Relaxed structures from a DFT study of Pt(CH3)2(CO)2 adsorbed on Si-terminated PtSi(011) (axes b < a < c) precovered with 3.8 N(CH3)2 per nm²

They can include metastable forms and reference structures, such as a clean host or a free molecule. Learned potentials proposed many of the starting structures, and made any amorphous part.

A slab (C16H42N6O2Pt49Si48), relaxed in rev-vdW-DF2 with the first 48 atoms held:
163
Lattice="13.2958 0 0 -5.9615 11.8844 0 0 0 27.5" pbc="T T F"
Si 6.135 1.099 6
Si 12.101 1.52 6
Si 1.321 4.07 6
Si 7.286 4.491 6
Si -3.494 7.041 6
Si 2.472 7.462 6
Si 4.988 10.012 6
Si -2.342 10.433 6
Pt 3.877 0.831 6.859
Pt 8.06 2.352 6.859
Pt -0.938 3.802 6.859
Pt 3.245 5.323 6.859
Pt 7.544 6.773 6.859
Pt -1.569 8.294 6.859
Pt 2.729 9.744 6.859
Pt 6.912 11.265 6.859
Pt 10.164 0.376 7.21
Pt 1.167 1.826 7.21
Pt 5.35 3.347 7.21
Pt 9.648 4.797 7.21
Pt 0.535 6.318 7.21
Pt 4.834 7.768 7.21
Pt -4.279 9.289 7.21
Pt 0.019 10.739 7.21
Si 7.906 0.108 8.069
Si 10.422 2.658 8.069
Si 3.091 3.079 8.069
Si 5.607 5.629 8.069
Si -1.723 6.051 8.069
Si 0.793 8.601 8.069
Si 6.758 9.022 8.069
Si -4.021 11.572 8.069
Si 4.608 0.151 9.099
Si 7.124 2.701 9.099
Si -0.206 3.122 9.099
Si 2.31 5.672 9.099
Si 8.275 6.093 9.099
Si -2.505 8.643 9.099
Si 3.461 9.065 9.099
Si 5.977 11.615 9.099
Pt 0.567 0.984 9.958
Pt 4.866 2.433 9.958
Pt 9.049 3.955 9.958
Pt 0.051 5.405 9.958
Pt 4.234 6.926 9.958
Pt 8.533 8.376 9.958
Pt -0.58 9.897 9.958
Pt 3.719 11.347 9.958
Pt 1.542 7.909 10.224
Pt 5.787 9.38 10.245
Pt 6.936 0.46 10.297
Pt 11.178 1.955 10.259
Pt 2.124 3.43 10.257
Pt 6.369 4.921 10.258
Pt -2.69 6.414 10.255
Pt -3.26 10.864 10.276
Si 2.861 1.286 11.087
Si 8.931 1.645 11.071
Si -1.966 4.272 11.082
Si 4.127 4.608 11.065
Si 6.529 7.235 11.067
Si -0.729 7.622 11.121
Si 1.692 10.2 11.106
Si 7.794 10.551 11.078
Si -0.45 1.2 12.278
Si 5.516 1.581 12.312
Si 8.035 4.169 12.287
Si 0.709 4.56 12.259
Si 3.24 7.124 12.271
Si 9.18 7.581 12.324
Si 4.347 10.524 12.283
Si -1.59 10.092 12.353
Pt 0.908 6.89 12.867
Pt 10.491 0.947 13.028
Pt 1.541 2.375 13.031
Pt 5.698 3.888 13.047
Pt 5.199 8.324 13.011
Pt 3.021 4.826 13.139
Pt 10.001 5.362 13.051
Pt 7.233 6.342 13.149
Pt -3.971 9.879 13.106
Pt 6.648 10.806 13.131
Pt 3.573 0.399 13.182
Pt 7.825 1.89 13.17
Pt -1.255 3.372 13.161
Pt 2.418 9.311 13.186
Pt 0.386 11.268 13.159
Pt -1.841 7.832 13.277
Si -0.969 5.699 14.045
Si 1.277 0.186 14.129
Si 3.78 2.714 14.149
Si 9.786 3.093 14.126
Si 4.975 6.066 14.089
Si 7.4 8.669 14.118
Si 2.662 11.641 14.134
Si 0.199 8.924 14.215
H -0.726 1.77 15.481
H 2.94 7.269 15.648
H 5.715 1.385 15.721
H 5.036 11.697 15.749
N 0.835 0.39 15.789
N 9.624 3.24 15.84
C -0.185 6.018 15.797
N 4.738 6.191 15.789
N 7.431 8.512 15.834
H -1.74 10.617 15.838
N 2.942 11.531 15.834
N 3.982 2.574 15.858
H 7.554 2.857 15.873
H 9.368 7.7 15.888
H 5.435 9.156 16.012
H -1.647 3.762 16.135
H 6.628 5.399 16.207
Pt -0.807 8.04 16.177
H 0.922 11.113 16.225
C -0.067 1.417 16.288
H 2.213 3.649 16.278
C 3.53 6.722 16.398
H -4.065 10.564 16.356
C 5 1.742 16.475
O 0.405 5.279 16.542
C 4.217 11.769 16.479
C 8.363 3.163 16.55
C 8.523 7.9 16.562
C 6.297 8.911 16.649
H 0.46 2.292 16.7
C 10.684 3.81 16.654
C 5.647 5.503 16.688
C -1.474 10.019 16.72
C 2.99 3.072 16.796
H 2.886 5.933 16.821
C 1.836 11.395 16.764
C -4.513 11.453 16.814
H 10.216 0.891 16.936
H 10.474 4.868 16.908
H 4.552 0.858 16.964
H 8.104 4.144 16.989
H 5.292 4.494 16.957
H 8.216 6.943 17.027
H 12.599 0.992 17.089
H 1.673 8.593 17.057
H 5.553 2.31 17.248
H 3.79 7.425 17.211
H 7.602 0.457 17.302
H 2.512 2.239 17.342
H 6.003 8.097 17.331
H 6.539 9.794 17.268
H -0.68 10.519 17.287
H 4.383 11.022 17.276
H 2.244 0.106 17.364
H 8.426 2.438 17.384
H 8.876 8.563 17.373
H -2.349 9.931 17.374
H 2.056 10.621 17.516
H 10.781 3.25 17.603
H 3.458 3.728 17.554
H 5.774 6.079 17.622
C 0.789 8.219 17.577
H -5.267 11.131 17.553
C -1.893 7.341 17.656
H 0.972 7.216 17.979
H 0.481 8.914 18.368
O -2.337 7.11 18.695

A slab (C16H42N6O2Pt49Si48), relaxed in rev-vdW-DF2 with the first 48 atoms held:
163
Lattice="13.2958 0 0 -5.9615 11.8844 0 0 0 27.5" pbc="T T F"
Si 6.135 1.099 6
Si 12.101 1.52 6
Si 1.321 4.07 6
Si 7.286 4.491 6
Si -3.494 7.041 6
Si 2.472 7.462 6
Si 4.988 10.012 6
Si -2.342 10.433 6
Pt 3.877 0.831 6.859
Pt 8.06 2.352 6.859
Pt -0.938 3.802 6.859
Pt 3.245 5.323 6.859
Pt 7.544 6.773 6.859
Pt -1.569 8.294 6.859
Pt 2.729 9.744 6.859
Pt 6.912 11.265 6.859
Pt 10.164 0.376 7.21
Pt 1.167 1.826 7.21
Pt 5.35 3.347 7.21
Pt 9.648 4.797 7.21
Pt 0.535 6.318 7.21
Pt 4.834 7.768 7.21
Pt -4.279 9.289 7.21
Pt 0.019 10.739 7.21
Si 7.906 0.108 8.069
Si 10.422 2.658 8.069
Si 3.091 3.079 8.069
Si 5.607 5.629 8.069
Si -1.723 6.051 8.069
Si 0.793 8.601 8.069
Si 6.758 9.022 8.069
Si -4.021 11.572 8.069
Si 4.608 0.151 9.099
Si 7.124 2.701 9.099
Si -0.206 3.122 9.099
Si 2.31 5.672 9.099
Si 8.275 6.093 9.099
Si -2.505 8.643 9.099
Si 3.461 9.065 9.099
Si 5.977 11.615 9.099
Pt 0.567 0.984 9.958
Pt 4.866 2.433 9.958
Pt 9.049 3.955 9.958
Pt 0.051 5.405 9.958
Pt 4.234 6.926 9.958
Pt 8.533 8.376 9.958
Pt -0.58 9.897 9.958
Pt 3.719 11.347 9.958
Pt 1.545 7.911 10.226
Pt 6.936 0.473 10.285
Pt 11.173 1.956 10.26
Pt 2.121 3.428 10.257
Pt 6.37 4.92 10.268
Pt -2.688 6.409 10.254
Pt 5.79 9.381 10.252
Pt -3.263 10.864 10.261
Si 2.858 1.285 11.089
Si 8.936 1.642 11.098
Si -1.966 4.266 11.101
Si 4.129 4.604 11.065
Si 6.527 7.236 11.069
Si -0.726 7.615 11.109
Si 1.7 10.212 11.077
Si 7.789 10.556 11.08
Si -0.462 1.189 12.298
Si 5.514 1.599 12.316
Si 8.035 4.147 12.3
Si 0.702 4.556 12.267
Si 3.254 7.118 12.261
Si 9.175 7.559 12.309
Si -1.601 10.094 12.326
Si 4.358 10.54 12.294
Pt 0.913 6.886 12.864
Pt 1.526 2.364 13.044
Pt 10.007 5.351 13.043
Pt 5.199 8.322 13.028
Pt 10.503 0.95 13.058
Pt 5.688 3.891 13.08
Pt 3.011 4.833 13.128
Pt 7.223 6.327 13.149
Pt 2.429 9.309 13.146
Pt -3.96 9.87 13.059
Pt 0.374 11.276 13.085
Pt 3.566 0.404 13.182
Pt 7.83 1.873 13.205
Pt -1.24 3.382 13.191
Pt -1.844 7.83 13.249
Pt 6.662 10.783 13.151
Si 1.285 0.145 14.138
Si 3.755 2.729 14.147
Si 9.802 3.085 14.144
Si -0.962 5.729 14.095
Si 4.969 6.076 14.117
Si 7.434 8.633 14.109
Si 0.209 8.944 14.136
Si 2.598 11.599 14.149
H -0.728 1.56 15.529
H 9.271 7.112 15.64
H 2.902 7.424 15.557
H 4.274 9.844 15.596
H -1.815 10.751 15.68
N 0.897 0.257 15.822
H 5.698 1.626 15.805
H 7.527 3.357 15.792
N 4.65 6.266 15.801
N 7.624 8.418 15.808
N 2.821 11.345 15.846
N 3.872 2.644 15.864
N 9.63 3.287 15.857
C -0.258 6.164 15.887
Pt -0.775 8.253 16.145
H -1.587 3.52 16.18
H 1.971 3.516 16.154
C -0.138 1.131 16.35
H 6.331 5.138 16.327
C 3.433 6.855 16.334
H 7.495 1.023 16.408
C 8.357 3.658 16.447
C 8.646 7.587 16.408
H 6.412 10.017 16.43
C -1.129 10.359 16.442
H -3.862 10.503 16.377
C 3.927 10.559 16.353
H -0.176 10.898 16.369
C 4.963 1.972 16.543
H 8.308 4.751 16.596
H 4.772 11.217 16.634
C 2.79 3.071 16.735
C 10.751 3.726 16.675
O 0.294 5.457 16.687
H 2.743 6.087 16.724
C 8.268 0.381 16.843
C 5.463 5.606 16.803
C 6.692 9.008 16.755
C -4.335 11.385 16.828
H 0.277 1.961 16.949
H 10.7 4.814 16.88
H 5.773 8.407 16.861
H 1.642 9.137 16.886
H 12.47 0.56 17.002
H 8.206 6.797 17.044
H -3.992 8.203 17.047
H 4.606 1.089 17.102
H 9.075 1.03 17.236
H 3.677 7.546 17.162
H 2.415 0.104 17.314
H 2.393 2.22 17.316
H 5.469 2.648 17.259
H 4.895 4.827 17.339
H 3.624 9.997 17.256
H 8.224 3.178 17.434
C 0.87 8.604 17.447
H -1.551 10.508 17.446
H 3.139 3.827 17.462
H 10.743 3.201 17.649
H 5.823 6.331 17.558
H -5.027 11.046 17.616
C -1.78 7.678 17.743
H 7.171 9.085 17.744
H 1.866 11.704 17.688
H 1.218 7.625 17.795
H 0.515 9.216 18.284
O -2.081 7.395 18.82

A slab (C16H42N6O2Pt49Si48), relaxed in rev-vdW-DF2 with the first 48 atoms held:
163
Lattice="13.2958 0 0 -5.9615 11.8844 0 0 0 27.5" pbc="T T F"
Si 6.135 1.099 6
Si 12.101 1.52 6
Si 1.321 4.07 6
Si 7.286 4.491 6
Si -3.494 7.041 6
Si 2.472 7.462 6
Si 4.988 10.012 6
Si -2.342 10.433 6
Pt 3.877 0.831 6.859
Pt 8.06 2.352 6.859
Pt -0.938 3.802 6.859
Pt 3.245 5.323 6.859
Pt 7.544 6.773 6.859
Pt -1.569 8.294 6.859
Pt 2.729 9.744 6.859
Pt 6.912 11.265 6.859
Pt 10.164 0.376 7.21
Pt 1.167 1.826 7.21
Pt 5.35 3.347 7.21
Pt 9.648 4.797 7.21
Pt 0.535 6.318 7.21
Pt 4.834 7.768 7.21
Pt -4.279 9.289 7.21
Pt 0.019 10.739 7.21
Si 7.906 0.108 8.069
Si 10.422 2.658 8.069
Si 3.091 3.079 8.069
Si 5.607 5.629 8.069
Si -1.723 6.051 8.069
Si 0.793 8.601 8.069
Si 6.758 9.022 8.069
Si -4.021 11.572 8.069
Si 4.608 0.151 9.099
Si 7.124 2.701 9.099
Si -0.206 3.122 9.099
Si 2.31 5.672 9.099
Si 8.275 6.093 9.099
Si -2.505 8.643 9.099
Si 3.461 9.065 9.099
Si 5.977 11.615 9.099
Pt 0.567 0.984 9.958
Pt 4.866 2.433 9.958
Pt 9.049 3.955 9.958
Pt 0.051 5.405 9.958
Pt 4.234 6.926 9.958
Pt 8.533 8.376 9.958
Pt -0.58 9.897 9.958
Pt 3.719 11.347 9.958
Pt 1.544 7.909 10.227
Pt 6.938 0.475 10.286
Pt 11.173 1.957 10.264
Pt 2.119 3.427 10.256
Pt 6.37 4.92 10.271
Pt -2.688 6.407 10.253
Pt 5.789 9.383 10.255
Pt -3.263 10.864 10.257
Si 2.858 1.285 11.089
Si 8.936 1.642 11.104
Si -1.967 4.265 11.108
Si 4.129 4.602 11.064
Si 6.525 7.238 11.061
Si -0.724 7.612 11.107
Si 1.702 10.212 11.072
Si 7.789 10.56 11.081
Si -0.463 1.188 12.302
Si 5.52 1.598 12.317
Si 8.037 4.14 12.302
Si 0.696 4.553 12.272
Si 3.255 7.111 12.26
Si 9.178 7.558 12.305
Si -1.594 10.097 12.32
Si 4.367 10.536 12.291
Pt 0.911 6.881 12.872
Pt 1.524 2.36 13.046
Pt 10.006 5.346 13.046
Pt 5.201 8.313 13.034
Pt -3.955 9.876 13.046
Pt 10.504 0.946 13.061
Pt 5.689 3.889 13.088
Pt 3.008 4.829 13.123
Pt 7.222 6.323 13.131
Pt 2.438 9.3 13.133
Pt 0.387 11.274 13.079
Pt 3.569 0.404 13.181
Pt 7.836 1.871 13.218
Pt -1.245 3.382 13.204
Pt -1.846 7.832 13.242
Pt 6.667 10.78 13.159
Si 1.292 0.141 14.146
Si 3.756 2.729 14.146
Si -0.968 5.735 14.107
Si 4.973 6.072 14.12
Si 7.455 8.638 14.1
Si 0.215 8.948 14.119
Si 2.612 11.586 14.145
Si 9.796 3.084 14.168
H -0.68 1.594 15.536
H 4.345 9.822 15.541
H 2.994 7.551 15.553
H -1.844 10.819 15.629
H 9.369 7.07 15.672
N 0.911 0.248 15.833
H 5.721 1.719 15.848
N 4.639 6.249 15.805
N 7.729 8.397 15.793
N 2.85 11.279 15.832
N 3.851 2.659 15.866
H 7.528 3.257 15.856
N 9.629 3.273 15.883
C -0.331 6.218 15.924
H 1.902 3.434 16.109
H 7.836 6.296 16.139
Pt -0.83 8.31 16.109
H -1.592 3.568 16.179
C 8.442 7.21 16.247
H -0.165 10.948 16.224
H 6.103 4.844 16.341
C 3.448 6.908 16.321
C 3.977 10.507 16.316
C -0.14 1.105 16.358
C -1.124 10.435 16.364
H -3.893 10.458 16.393
H 7.471 0.889 16.454
C 8.355 3.512 16.533
H 6.465 9.926 16.461
C 4.94 2.004 16.567
H 2.691 6.174 16.647
H 4.805 11.177 16.619
C 2.723 3.017 16.71
C 10.75 3.701 16.707
H 8.262 4.572 16.825
O 0.189 5.525 16.754
C 5.344 5.479 16.812
H 5.864 8.286 16.835
C 6.769 8.915 16.756
C -4.346 11.352 16.842
C 8.271 0.261 16.862
H 12.427 0.508 16.939
H 1.6 9.132 16.902
H 0.255 1.889 17.027
H 10.66 4.769 16.987
H 4.597 1.085 17.074
H 3.709 7.538 17.191
H 3.686 9.912 17.201
H 2.408 0.053 17.34
H 9.059 0.919 17.276
H 2.35 2.138 17.261
H 5.385 2.669 17.33
H 8.7 7.327 17.312
H 4.65 4.833 17.373
C 0.799 8.624 17.446
H -1.486 10.623 17.385
H 8.258 2.911 17.455
H 3.01 3.776 17.46
H 5.844 6.143 17.544
H 10.787 3.11 17.641
H -5.055 11.024 17.619
C -2.011 8.007 17.651
H 1.893 11.541 17.689
H 1.112 7.639 17.808
H 7.241 8.971 17.752
H 0.444 9.252 18.272
O -2.512 8.078 18.688

A slab (C16H42N6O2Pt49Si48), relaxed in rev-vdW-DF2 with the first 48 atoms held:
163
Lattice="13.2958 0 0 -5.9615 11.8844 0 0 0 27.5" pbc="T T F"
Si 6.135 1.099 6
Si 12.101 1.52 6
Si 1.321 4.07 6
Si 7.286 4.491 6
Si -3.494 7.041 6
Si 2.472 7.462 6
Si 4.988 10.012 6
Si -2.342 10.433 6
Pt 3.877 0.831 6.859
Pt 8.06 2.352 6.859
Pt -0.938 3.802 6.859
Pt 3.245 5.323 6.859
Pt 7.544 6.773 6.859
Pt -1.569 8.294 6.859
Pt 2.729 9.744 6.859
Pt 6.912 11.265 6.859
Pt 10.164 0.376 7.21
Pt 1.167 1.826 7.21
Pt 5.35 3.347 7.21
Pt 9.648 4.797 7.21
Pt 0.535 6.318 7.21
Pt 4.834 7.768 7.21
Pt -4.279 9.289 7.21
Pt 0.019 10.739 7.21
Si 7.906 0.108 8.069
Si 10.422 2.658 8.069
Si 3.091 3.079 8.069
Si 5.607 5.629 8.069
Si -1.723 6.051 8.069
Si 0.793 8.601 8.069
Si 6.758 9.022 8.069
Si -4.021 11.572 8.069
Si 4.608 0.151 9.099
Si 7.124 2.701 9.099
Si -0.206 3.122 9.099
Si 2.31 5.672 9.099
Si 8.275 6.093 9.099
Si -2.505 8.643 9.099
Si 3.461 9.065 9.099
Si 5.977 11.615 9.099
Pt 0.567 0.984 9.958
Pt 4.866 2.433 9.958
Pt 9.049 3.955 9.958
Pt 0.051 5.405 9.958
Pt 4.234 6.926 9.958
Pt 8.533 8.376 9.958
Pt -0.58 9.897 9.958
Pt 3.719 11.347 9.958
Pt 1.559 7.905 10.249
Pt 5.795 9.396 10.243
Pt 6.937 0.465 10.302
Pt 11.18 1.96 10.283
Pt 2.122 3.434 10.262
Pt 6.36 4.926 10.287
Pt -2.687 6.403 10.257
Pt -3.266 10.866 10.269
Si 6.533 7.241 11.048
Si -0.695 7.601 11.041
Si 2.852 1.291 11.082
Si 8.932 1.647 11.083
Si -1.966 4.268 11.116
Si 4.123 4.6 11.089
Si 1.678 10.21 11.119
Si 7.79 10.563 11.093
Si -0.466 1.193 12.299
Si 5.512 1.611 12.325
Si 8.028 4.17 12.29
Si 0.702 4.565 12.281
Si 3.218 7.15 12.264
Si 9.17 7.564 12.286
Si -1.586 10.112 12.319
Si 4.334 10.533 12.291
Pt 0.899 6.886 12.945
Pt 5.214 8.34 12.94
Pt 10.483 0.939 13.071
Pt 1.522 2.376 13.058
Pt 5.67 3.911 13.144
Pt 10.013 5.353 13.058
Pt 7.231 6.347 13.14
Pt -1.819 7.818 13.093
Pt -3.955 9.862 13.079
Pt 3.562 0.406 13.164
Pt 7.819 1.907 13.18
Pt -1.245 3.383 13.224
Pt 3.012 4.849 13.161
Pt 2.369 9.328 13.193
Pt 6.673 10.79 13.183
Pt 0.342 11.287 13.211
Si 1.29 0.149 14.122
Si -0.993 5.738 14.089
Si 4.96 6.163 14.091
Si 3.746 2.707 14.17
Si 9.786 3.094 14.163
Si 7.423 8.614 14.159
Si 2.615 11.648 14.157
Si 0.134 8.86 14.272
H 4.704 8.731 15.512
H 12.584 1.37 15.721
H 8.239 6.318 15.684
N 4.572 6.632 15.711
H -2.75 9.015 15.667
H 4.969 11.608 15.74
N 1.085 0.291 15.829
H 5.812 1.603 15.752
H 7.486 3.077 15.797
H 3.053 8.131 15.776
N 3.9 2.479 15.881
N 9.573 3.284 15.866
C -0.244 6.188 15.911
H -2.763 7.257 15.874
N 7.519 8.299 15.86
N 2.878 11.511 15.858
C 4.12 7.971 16.047
H -1.67 3.643 16.209
H 2.008 3.31 16.32
C -2.44 8.2 16.337
H 0.836 11.186 16.271
H 4.614 4.666 16.419
C 7.797 6.99 16.435
H 6.887 10.228 16.403
H 3.087 0.014 16.493
C 0.004 1.016 16.477
C 5.087 1.927 16.511
C 8.281 3.287 16.524
H -3.87 10.436 16.533
C 4.171 11.654 16.494
C 10.66 3.723 16.726
O 0.206 5.376 16.671
C 4.224 5.647 16.718
Pt -0.382 8.21 16.651
C -3.891 11.522 16.691
C 2.853 2.823 16.828
H 6.87 6.521 16.812
C 1.782 11.376 16.797
H 3.131 5.569 16.853
C 7.112 9.26 16.869
H 10.217 0.739 17.023
H 0.364 1.899 17.033
H 8.073 4.269 16.99
H 4.834 1.054 17.14
H 10.525 4.773 17.05
H 4.224 8.127 17.132
H 12.758 0.371 17.192
H 5.57 2.677 17.17
H 4.33 10.845 17.232
H 8.242 2.523 17.325
H 8.508 7.089 17.274
H -2.943 8.325 17.308
H 7.624 0.408 17.408
H 2.49 1.93 17.356
H 6.213 8.91 17.406
H 1.969 10.539 17.49
H 10.709 3.093 17.635
H 3.237 3.512 17.6
C 1.302 8.087 17.575
H 7.909 9.401 17.621
H -1.489 10.472 17.617
H 4.667 5.927 17.692
H -4.136 11.705 17.748
C -0.907 9.69 18.123
O 2.068 7.928 18.423
H -0.046 10.143 18.629
H -1.545 9.204 18.875

A slab (C16H42N6O2Pt49Si48), relaxed in rev-vdW-DF2 with the first 48 atoms held:
163
Lattice="13.2958 0 0 -5.9615 11.8844 0 0 0 27.5" pbc="T T F"
Si 6.135 1.099 6
Si 12.101 1.52 6
Si 1.321 4.07 6
Si 7.286 4.491 6
Si -3.494 7.041 6
Si 2.472 7.462 6
Si 4.988 10.012 6
Si -2.342 10.433 6
Pt 3.877 0.831 6.859
Pt 8.06 2.352 6.859
Pt -0.938 3.802 6.859
Pt 3.245 5.323 6.859
Pt 7.544 6.773 6.859
Pt -1.569 8.294 6.859
Pt 2.729 9.744 6.859
Pt 6.912 11.265 6.859
Pt 10.164 0.376 7.21
Pt 1.167 1.826 7.21
Pt 5.35 3.347 7.21
Pt 9.648 4.797 7.21
Pt 0.535 6.318 7.21
Pt 4.834 7.768 7.21
Pt -4.279 9.289 7.21
Pt 0.019 10.739 7.21
Si 7.906 0.108 8.069
Si 10.422 2.658 8.069
Si 3.091 3.079 8.069
Si 5.607 5.629 8.069
Si -1.723 6.051 8.069
Si 0.793 8.601 8.069
Si 6.758 9.022 8.069
Si -4.021 11.572 8.069
Si 4.608 0.151 9.099
Si 7.124 2.701 9.099
Si -0.206 3.122 9.099
Si 2.31 5.672 9.099
Si 8.275 6.093 9.099
Si -2.505 8.643 9.099
Si 3.461 9.065 9.099
Si 5.977 11.615 9.099
Pt 0.567 0.984 9.958
Pt 4.866 2.433 9.958
Pt 9.049 3.955 9.958
Pt 0.051 5.405 9.958
Pt 4.234 6.926 9.958
Pt 8.533 8.376 9.958
Pt -0.58 9.897 9.958
Pt 3.719 11.347 9.958
Pt 6.943 0.46 10.246
Pt 6.358 4.927 10.244
Pt 11.183 1.957 10.265
Pt 2.124 3.45 10.274
Pt -2.685 6.41 10.292
Pt 1.556 7.9 10.271
Pt 5.79 9.386 10.268
Pt -3.276 10.872 10.295
Si 2.852 1.302 11.066
Si 8.946 1.624 11.079
Si -1.958 4.265 11.093
Si 4.124 4.619 11.111
Si 6.501 7.24 11.084
Si -0.691 7.595 11.072
Si 1.708 10.21 11.111
Si 7.777 10.559 11.097
Si -0.461 1.214 12.291
Si 5.51 1.626 12.279
Si 8.065 4.175 12.295
Si 0.714 4.589 12.286
Si 3.235 7.145 12.284
Si 9.192 7.576 12.3
Si -1.614 10.116 12.284
Si 4.373 10.547 12.289
Pt 5.721 3.924 13.025
Pt 0.888 6.882 13.035
Pt 0.37 11.307 13.018
Pt 10.507 0.972 13.096
Pt 7.814 1.87 13.136
Pt 1.53 2.386 13.051
Pt 10.032 5.366 13.137
Pt 7.246 6.345 13.142
Pt 5.207 8.349 13.092
Pt -3.959 9.874 13.135
Pt 3.566 0.417 13.158
Pt -1.235 3.401 13.184
Pt 3.027 4.849 13.219
Pt -1.794 7.847 13.168
Pt 2.431 9.321 13.207
Pt 6.672 10.829 13.185
Si 3.768 2.696 14.15
Si 9.791 3.118 14.124
Si 4.97 6.084 14.098
Si 7.439 8.679 14.134
Si 0.173 9.027 14.126
Si 2.638 11.61 14.116
Si 1.312 0.195 14.163
Si -0.985 5.73 14.166
H 4.662 0.504 15.72
H 0.254 2.357 15.712
H 7.991 4.667 15.7
H 1.407 5.967 15.709
H -3.688 7.772 15.723
H -2.11 9.379 15.744
N 4.071 2.523 15.847
N 9.406 3.108 15.815
N 7.582 8.346 15.832
N -0.022 9.177 15.835
N 1.082 0.421 15.86
N -0.665 5.612 15.862
H 10.719 1.513 16.206
H 5.544 8.716 16.209
H 2.042 9.047 16.236
H 3.505 4.501 16.31
H 10.607 5.297 16.328
H -4.094 10.411 16.295
C 4.739 1.36 16.407
C 8.308 3.868 16.387
C 8.77 7.766 16.434
C 0.623 1.656 16.475
C 0.653 5.704 16.464
C -1.301 9.381 16.486
H 5.818 1.55 16.587
H 7.43 3.222 16.583
C 9.858 2.021 16.661
C 4.063 3.663 16.75
H 8.589 6.718 16.737
C 6.399 8.19 16.657
C 1.11 9.379 16.717
H 9.061 1.263 16.822
C -1.712 5.325 16.825
H 6.117 7.122 16.777
C -4.49 11.288 16.819
H 0.943 4.743 16.933
H 1.451 2.15 17.021
H 5.087 4.018 16.981
H -1.325 10.349 17.023
H 1.232 10.446 16.999
H -0.191 1.45 17.194
H -1.501 8.58 17.226
H 8.614 4.323 17.349
H -1.549 4.351 17.324
H 0.661 6.482 17.252
H 9.066 8.331 17.34
H 4.277 1.083 17.372
H -5.347 10.967 17.438
H -3.704 11.677 17.496
H -1.733 6.108 17.608
H 0.967 8.801 17.649
H 10.16 2.411 17.653
H 3.578 3.386 17.705
H 6.592 8.605 17.665
O 5.397 11.314 17.701
C 4.65 10.685 18.299
O 3.793 6.827 18.547
C 3.682 7.93 18.841
H 7.803 0.048 19.407
Pt 3.342 9.755 19.361
H 9.424 0.539 19.96
C 2.699 11.638 20.035
H 1.53 7.992 20.427
H 0.937 9.675 20.518
C 1.822 9.033 20.619
H 2.358 11.568 21.076
H 2.183 9.104 21.657
